{"compound": "orthorhombic Ga3 Ni1 Sr1", "space_group": "Cmcm, no. 63", "method": "DFT-r2SCAN", "avg. Bader charge (Sr) [e]": 1.34, "avg. Bader charge (Ni) [e]": -0.60, "avg. Bader charge (Ga) [e]": -0.25}
{"compound": "monoclinic Ce1 Li3 S6 Y2", "space_group": "C2/m, no. 12", "method": "DFT-r2SCAN", "avg. Bader charge (Li) [e]": 0.91, "avg. Bader charge (Ce) [e]": 1.86, "avg. Bader charge (Y) [e]": 2.02, "avg. Bader charge (S) [e]": -1.44}
{"compound": "tetragonal Al1 Pt3 Si4 Sr2", "space_group": "P-4m2, no. 115", "method": "DFT-r2SCAN", "avg. Bader charge (Sr) [e]": 1.38, "avg. Bader charge (Pt) [e]": -1.73, "avg. Bader charge (Al) [e]": 1.72, "avg. Bader charge (Si) [e]": 0.18}
{"compound": "monoclinic O6 Rb5 U1", "space_group": "C2/m, no. 12", "method": "DFT-r2SCAN", "avg. Bader charge (Rb) [e]": 0.83, "avg. Bader charge (U) [e]": 2.91, "avg. Bader charge (O) [e]": -1.18}
{"compound": "MnCrSe4", "space_group": "P2/m", "method": "r2SCAN+rVV10", "avg. Bader charge (Mn) [e]": 1.12, "avg. Bader charge (Cr) [e]": 1.21, "avg. Bader charge (Se) [e]": -0.58}
{"compound": "rhombohedral Be1 Ru3 U2", "space_group": "R-3m, no. 166", "method": "DFT-r2SCAN", "avg. Bader charge (U) [e]": 1.03, "avg. Bader charge (Ru) [e]": -1.16, "avg. Bader charge (Be) [e]": 1.40}
{"compound": "orthorhombic Ir1 Se5 Y7", "space_group": "Cmc21, no. 36", "method": "r2SCAN+rVV10", "avg. Bader charge (Y) [e]": 1.61, "avg. Bader charge (Ir) [e]": -3.19, "avg. Bader charge (Se) [e]": -1.62}
{"compound": "hexagonal Au6 Sn3 Sr2", "space_group": "P-62m, no. 189", "method": "DFT-r2SCAN", "avg. Bader charge (Sr) [e]": 1.47, "avg. Bader charge (Au) [e]": -0.69, "avg. Bader charge (Sn) [e]": 0.40}
{"compound": "orthorhombic Cl3 F1 H2 Rb2", "space_group": "Fmm2, no. 42", "method": "DFT-r2SCAN", "avg. Bader charge (Rb) [e]": 0.88, "avg. Bader charge (H) [e]": 0.56, "avg. Bader charge (Cl) [e]": -0.69, "avg. Bader charge (F) [e]": -0.80}
{"compound": "LiZr2(PO4)3", "space_group": "P21/c", "method": "DFT-r2SCAN", "avg. Bader charge (Li) [e]": 0.91, "avg. Bader charge (Zr) [e]": 2.82, "avg. Bader charge (P) [e]": 3.91, "avg. Bader charge (O) [e]": -1.52}
{"compound": "orthorhombic Hf5 Ru6 Sb1", "space_group": "Immm, no. 71", "method": "DFT-r2SCAN", "avg. Bader charge (Hf) [e]": 1.59, "avg. Bader charge (Ru) [e]": -1.33, "avg. Bader charge (Sb) [e]": 0.02}
{"compound": "monoclinic Pd2 S4 Tl2 U1", "space_group": "C2/m, no. 12", "method": "DFT-r2SCAN", "avg. Bader charge (Tl) [e]": 0.59, "avg. Bader charge (Pd) [e]": 0.10, "avg. Bader charge (U) [e]": 2.09, "avg. Bader charge (S) [e]": -0.87}
{"compound": "CaPtAuAl5", "space_group": "Imm2", "method": "DFT-r2SCAN", "avg. Bader charge (Ca) [e]": 1.43, "avg. Bader charge (Pt) [e]": -4.31, "avg. Bader charge (Au) [e]": -3.59, "avg. Bader charge (Al) [e]": 1.29}
{"compound": "triclinic Ba2 Cu2 F12 V1", "space_group": "P-1, no. 2", "method": "r2SCAN+U", "avg. Bader charge (Ba) [e]": 1.77, "avg. Bader charge (Cu) [e]": 1.43, "avg. Bader charge (V) [e]": 2.45, "avg. Bader charge (F) [e]": -0.74}
{"compound": "chalcopyrite CuBS2", "method": "DFT-r2SCAN", "avg. Bader charge (Cu) [e]": 0.53, "avg. Bader charge (B) [e]": 1.58, "avg. Bader charge (S) [e]": -1.06}
{"compound": "cubic Ba1 Mg2", "space_group": "Fd-3m, no. 227", "method": "DFT-r2SCAN", "avg. Bader charge (Ba) [e]": 0.94, "avg. Bader charge (Mg) [e]": -0.47}
{"compound": "VPd9Sn2", "space_group": "P4/mmm", "method": "DFT-r2SCAN", "avg. Bader charge (V) [e]": 1.29, "avg. Bader charge (Pd) [e]": -0.34, "avg. Bader charge (Sn) [e]": 0.87}
{"compound": "PrCuS2", "space_group": "P21/c", "method": "DFT-r2SCAN", "avg. Bader charge (Pr) [e]": 1.94, "avg. Bader charge (Cu) [e]": 0.45, "avg. Bader charge (S) [e]": -1.20}
{"compound": "Na5CuO2(OH)2", "space_group": "Pnma", "method": "DFT-r2SCAN", "avg. Bader charge (Na) [e]": 0.85, "avg. Bader charge (Cu) [e]": 0.34, "avg. Bader charge (O) [e]": -1.40, "avg. Bader charge (H) [e]": 0.49}
{"compound": "hexagonal Ca1 Ir3 Ni2", "space_group": "P6/mmm, no. 191", "method": "DFT-r2SCAN", "avg. Bader charge (Ca) [e]": 1.45, "avg. Bader charge (Ni) [e]": 0.09, "avg. Bader charge (Ir) [e]": -0.54}
{"compound": "orthorhombic Ca1 O5 Se2", "space_group": "Pbca, no. 61", "method": "DFT-r2SCAN", "avg. Bader charge (Ca) [e]": 1.67, "avg. Bader charge (Se) [e]": 2.06, "avg. Bader charge (O) [e]": -1.16}
{"compound": "hexagonal Ge2 In1 Ni3", "space_group": "P6/mmm, no. 191", "method": "DFT-r2SCAN", "avg. Bader charge (Ni) [e]": -0.24, "avg. Bader charge (In) [e]": 0.56, "avg. Bader charge (Ge) [e]": 0.08}
{"compound": "orthorhombic Co3 La1 Si2", "space_group": "Imma, no. 74", "method": "DFT-r2SCAN", "avg. Bader charge (La) [e]": 1.40, "avg. Bader charge (Co) [e]": -0.52, "avg. Bader charge (Si) [e]": 0.08}
{"compound": "triclinic C6H7ClINO4", "space_group": "P-1, no. 2", "method": "r2SCAN+rVV10", "avg. Bader charge (C) [e]": 0.01, "avg. Bader charge (H) [e]": 0.27, "avg. Bader charge (O) [e]": -1.05, "avg. Bader charge (N) [e]": -1.16, "avg. Bader charge (I) [e]": 0.14, "avg. Bader charge (Cl) [e]": 3.31}